Calculated properties

Compound  Space group  Case  Theory  Remark  Result
Fe1 Mn1 Pt2  P4/mmm, no. 123  -  DFT (PBEsol)  not the ground state  electronic density of states near the Fermi level (within about 0.2 eV) 1.185 states/eV per atom; Fermi-surface average of v_F 3.201 10⁵ m/s; electron spin polarization in an energy window around E_F -14.41 %; largest single-site spin moment (m_max) 3.168 Bohr magnetons
Pt1 Se1 Te1  P3m1, no. 156  +2.4% axial strain in the [11-20] direction  SCAN  -  electronic density of states near the Fermi level (within about 0.2 eV) 0.278 states/eV per atom
Ba2 F3 N3 Zr2  Cm, no. 8  lattice parameters set to Ba2Ti2N3F3 values  DFT (PBE)  doubtful  electronic density of states near the Fermi level (within about 0.2 eV) 0.152 states/eV per atom
ordered ZnSe0.2Te0.8  C2/m, no. 12  -  DFT-LDA  -  electronic density of states near the Fermi level (within about 0.2 eV) 0.363 states/eV per atom